compound  case  theory  remark  smallest pseudocubic lattice constant [Å]  middle pseudocubic lattice parameter [Å]  longest pseudocubic lattice constant [Å]
monoclinic (P21/c) Hf0.5Zr0.5O2 with C on 3.12% of the anion sites and compensating vacancies on 3.12% of the O sites  stress-free, one quasi-random Hf16Zr16C2O60 cell  DFT-r2SCAN  not checked against measurements  5.144  5.214  5.321
antipolar Pbca-ZrO2 with 6.25% of the host cations replaced by magnesium and 3.12% of the oxygen sites left vacant to compensate  clamped to the polar phase's (001) plane at -2% biaxial strain, in its own lowest orientation, one quasi-random Zr30Mg2O62 cell  r²SCAN+rVV10  not checked against measurements  4.966  5.134  5.240